First-principles data

formula & space group & method & mean electronic relative permittivity & long-wavelength refractive index (mean over directions) & birefringence (extraordinary less ordinary index) \\
\hline
LiBC$_{4}$P$_{4}$ & P$\bar{4}$3m, cubic & AK13 & 2.656 & 1.630 & 0.000 \\